Computed values

formula, case, functional, remark, V_Ru migration barrier along [2-1-10] [eV], V_Ru migration barrier along [01-10] [eV], Em of the Ru self-interstitial along [2-1-10] [eV], Em of the Ru self-interstitial along [01-10] [eV]
Ru self-diffusion along the coincidence interface of Ru(0001) with Si-terminated 3C-SiC(111), "4:3 coincidence cell, rotation angle 30°, SiC strained by 1.4% and 1.4%", DFT-PBEsol, the same calculation in r2SCAN missed its lab check; an idealized interface, 1.62, 1.62, 1.29, 1.29